Computed values

Formula; Space group; System; Theory; Remark; Result
tetragonal gold aluminum oxide AuAlO2; P4/mmm; -; r2SCAN; doubtful; density of states within about 0.2 eV of the Fermi energy 0.237 states/eV per atom
orthorhombic hafnium niobium titanium nitride HfNbTiN3; Imm2; in the unit cell of HfZrTiN3; vdW-DF-C09; -; density of states within about 0.2 eV of the Fermi energy 0.387 states/eV per atom
trigonal Ge2SbAuTe5; P3m1; -; PBE; -; density of states within about 0.2 eV of the Fermi energy 0.580 states/eV per atom
Zr3MoC4; C2/m; +4.5% uniaxial strain along [001], other dimensions held; PBE; -; "density of states within about 0.2 eV of the Fermi energy 0.374 states/eV per atom; energy relative to the unstrained structure 33.58 meV atom⁻¹; uniaxial tensile stress (negative in compression) 18.47 GPa"
Si3CGe2; I-4m2; -; optB88-vdW; doubtful; density of states within about 0.2 eV of the Fermi energy 0.064 states/eV per atom
tetragonal tantalum molybdenum nitride TaMoN; I-4m2; -; PBE; doubtful; density of states within about 0.2 eV of the Fermi energy 0.278 states/eV per atom
trigonal PbGeCO; P3m1; -; r2SCAN; doubtful; density of states within about 0.2 eV of the Fermi energy 0.149 states/eV per atom
TaPtTe4; P2/m; -; PBE+D3(BJ); -; density of states within about 0.2 eV of the Fermi energy 0.603 states/eV per atom
rhombohedral hafnium titanium carbide HfTiC; R3m; biaxial ε∥ = +1%, (0001) plane; PBE; -; "density of states within about 0.2 eV of the Fermi energy 0.618 states/eV per atom; mean Fermi velocity ⟨vF⟩ 3.158 10⁵ m/s; energy relative to the unstrained structure 3.017 meV atom⁻¹; average in-plane stress (tensile positive) 3.311 GPa"
cubic yttrium chloride YCl; F-43m; -; LDA; -; "density of states within about 0.2 eV of the Fermi energy 1.363 states/eV per atom; mean Fermi velocity ⟨vF⟩ 2.565 10⁵ m/s; relative energy vs. the R-3m polymorph 475.3 meV atom⁻¹"
cubic nickel nitride Ni4N; Pm-3m; -; PBE; -; "density of states within about 0.2 eV of the Fermi energy 1.580 states/eV per atom; degree of spin polarisation around EF -61.64 %; largest single-site spin moment (m_max) 0.710 μB"
cubic manganese cobalt nickel germanide MnCoNiGe; F-43m; in the unit cell of MnRhNiGe; PBE; -; "density of states within about 0.2 eV of the Fermi energy 0.822 states/eV per atom; mean Fermi velocity ⟨vF⟩ 2.961 10⁵ m/s; degree of spin polarisation around EF -41.10 %; largest single-site spin moment (m_max) 3.498 μB"